Relaxed structures from a DFT study of the etch step CHF3(g) → CHF (on 4 Nb) + 2 F (each on 3 Nb) (CHF3 breaking its C-F bond) on bare Nb(110)

They can include metastable forms and reference structures, such as a clean host or a free molecule. Learned potentials proposed many of the starting structures, and made any amorphous part.

A slab (CF3HNb64), relaxed in r2SCAN+rVV10 with the first 32 atoms held:
69
Lattice="11.4108 0 0 -3.8036 10.7582 0 0 0 25" pbc="T T F"
Nb 0.951 1.345 6
Nb 3.804 1.345 6
Nb 6.656 1.345 6
Nb 9.509 1.345 6
Nb 0 4.034 6
Nb 2.853 4.034 6
Nb 5.705 4.034 6
Nb 8.558 4.034 6
Nb -0.951 6.724 6
Nb 1.902 6.724 6
Nb 4.755 6.724 6
Nb 7.607 6.724 6
Nb -1.902 9.413 6
Nb 0.951 9.413 6
Nb 3.804 9.413 6
Nb 6.656 9.413 6
Nb 0 0 8.329
Nb 2.853 0 8.329
Nb 5.705 0 8.329
Nb 8.558 0 8.329
Nb -0.951 2.69 8.329
Nb 1.902 2.69 8.329
Nb 4.755 2.69 8.329
Nb 7.607 2.69 8.329
Nb -1.902 5.379 8.329
Nb 0.951 5.379 8.329
Nb 3.804 5.379 8.329
Nb 6.656 5.379 8.329
Nb -2.853 8.069 8.329
Nb 0 8.069 8.329
Nb 2.853 8.069 8.329
Nb 5.705 8.069 8.329
Nb 0.951 1.345 10.661
Nb 3.804 1.343 10.661
Nb 6.655 1.346 10.656
Nb 9.509 1.345 10.657
Nb 0.001 4.036 10.66
Nb 2.856 4.035 10.661
Nb 5.705 4.037 10.663
Nb 8.558 4.035 10.662
Nb -0.952 6.727 10.66
Nb 1.905 6.729 10.675
Nb 4.75 6.726 10.671
Nb 7.604 6.724 10.663
Nb -1.899 9.414 10.662
Nb 0.955 9.409 10.667
Nb 3.8 9.408 10.669
Nb 6.658 9.412 10.659
Nb 0.002 0.002 12.9
Nb 2.838 0.01 12.902
Nb 5.703 0.01 12.879
Nb 8.554 0.001 12.87
Nb -0.952 2.69 12.896
Nb 1.903 2.686 12.897
Nb 4.756 2.69 12.899
Nb 7.61 2.689 12.9
Nb 0.947 5.38 12.874
Nb 3.816 5.364 12.89
Nb 6.668 5.369 12.905
Nb 9.505 5.378 12.896
Nb -0.013 8.075 12.889
Nb 5.714 8.07 12.886
Nb 8.553 8.071 12.898
Nb 2.854 8.077 12.983
F 2.836 7.968 15.623
H 3.456 9.835 16.056
C 2.931 9 16.525
F 1.694 9.331 16.877
F 3.579 8.533 17.584
